silanol-terminated SiO$_{2}$ (α-cristobalite, (101) face) with 4.9 single ≡Si–OH sites per nm², C atom (in C5H12CuNO; bonded to 2 H, N and C) of the adsorbed product of the step O-H* + Cu(dmap)2 → O-Cu(dmap)* + Hdmap (dmap = 1-dimethylamino-2-propoxo), coverage 0.61 per nm² by HSE06 ΔSCF on r2SCAN+rVV10 geometries (remark: its lab check passed, but had no case like this; the product may have lower forms) => C 1s binding energy (referenced to the vacuum level of the adsorbate-free surface, calibrated to one measured line) 291.97 eV
hydroxylated monoclinic HfO$_{2}$($\bar{1}$11) surface (2.3 terminal OH/nm², 2.3 bridging OH/nm²), C atom (bonded to 3 H and C; one of 4 alike) of intact adsorbed SiH2(NEt2)2, coverage 0.57 per nm² by PBEsol ΔSCF on r2SCAN+rVV10 geometries (remark: its lab check passed, but had no case like this) => C 1s binding energy (referenced to the vacuum level of the adsorbate-free surface, calibrated to one measured line) 289.48 eV